First-principles data

Formula; Space group; Case; Functional; Remark; Result
θ-aluminum oxide; No. 12; aluminum vacancy complexed with nitrogen on the oxygen site, charge +3, spin 1/2, on the Al site with 4 O at a mean 1.77 Å and the O site with 3 Al at a mean 1.83 Å, about Cs symmetry, nucleus: O with 3 Al at 1.76 to 1.86 Å, 2.99 Å from the atom with the most spin, mean of 2 alike; r2SCAN on HSE06 geometries; -; "¹⁷O quadrupole coupling constant 3.44 MHz; Voronoi atomic spin population ρ 0.008 electrons"
monoclinic hafnia; -; tantalum on the hafnium site complexed with silicon on the hafnium site, charge 0, spin 1/2, about C1 symmetry, nucleus: O with 3 Hf at 2.06 to 2.14 Å, 2.72 Å from the atom with the most spin; r2SCAN on HSE06 geometries; -; "¹⁷O quadrupole coupling constant -0.97 MHz; Voronoi atomic spin population ρ 0.037 electrons"
monoclinic zirconium dioxide; No. 14; nickel on the zirconium site, charge 0, spin 1, about C1 symmetry, nucleus: O with 1 Ni at 1.86 Å and 2 Zr at 2.07 to 2.08 Å, 1.86 Å from the atom with the most spin; r2SCAN on HSE06 geometries; a lower, rearranged state exists; "¹⁷O quadrupole coupling constant -5.91 MHz; Voronoi atomic spin population ρ -0.032 electrons"
rutile titania; -; mercury on the titanium site, charge -1, spin 1/2, about Ci symmetry, nucleus: O with 2 Ti at 1.93 to 1.94 Å and 1 Hg at 2.13 Å, 2.13 Å from the atom with the most spin, mean of 2 alike; r2SCAN on HSE06 geometries; this charge is never the stable one; "¹⁷O quadrupole coupling constant -6.33 MHz; Voronoi atomic spin population ρ 0.209 electrons"
monoclinic gallium(III) oxide; -; magnesium on the gallium site complexed with iron on the gallium site, charge 0, spin 2, on the Ga site with 6 O at a mean 2.00 Å and the Ga site with 6 O at a mean 2.00 Å, about C1 symmetry, nucleus: O with 2 Ga at 1.83 to 1.84 Å and 1 Fe at 1.97 Å, 1.97 Å from the atom with the most spin; r2SCAN on HSE06 geometries; -; "¹⁷O quadrupole coupling constant 5.59 MHz; Voronoi atomic spin population ρ 0.152 electrons"
HZO; No. 7; tantalum on the hafnium site complexed with carbon on the oxygen site, polar orthorhombic phase, Hf and Zr in alternate (001) planes, charge 0, spin 1/2, on the O site with 2 Hf and 1 Zr at a mean 2.11 Å, about C1 symmetry, nucleus: O with 1 Hf at 2.05 Å, 1 Ta at 2.11 Å and 1 Zr at 2.19 Å, 2.69 Å from the atom with the most spin; r2SCAN on HSE06 geometries; this charge is never the stable one; "¹⁷O quadrupole coupling constant 1.92 MHz; Voronoi atomic spin population ρ 0.043 electrons"
magnesia; No. 225; titanium on the magnesium site complexed with scandium on the magnesium site, charge +1, spin 1, about C2v symmetry, nucleus: O with 5 Mg at 2.08 to 2.12 Å and 1 Ti at 2.16 Å, 2.16 Å from the atom with the most spin, mean of 2 alike; PBEsol on HSE06 geometries; the sign means little, as η is near 1; ¹⁷O quadrupole coupling constant 0.45 MHz